compound & system & method & remark & energy of the transition state less that on the clean surface, both relative to the gas [eV] \\
\hline
surface step MoBr$_4$* + Al* → MoBr$_3$* + AlBr* on an Mo(110) slab carrying 14.3 preadsorbed Al atoms per nm² & 1.12 nm² surface supercell & optB88-vdW//rev-vdW-DF2 & the same calculation in rev-vdW-DF2 missed its lab check on clean surfaces' barriers; the clean surface was searched harder than the layer & 3.01 \\
loss of H from Rh(acac)(CO)$_2$* to give Rh(CH$_3$C(O)CHC(CH$_2$)O)(CO)$_2$* and H* on Rh(211) precovered by B at 11.2 per nm² & 1.78 nm² cell, acac: acetylacetonate & RPBE//rev-vdW-DF2 & it binds differently on the clean surface & 0.56 \\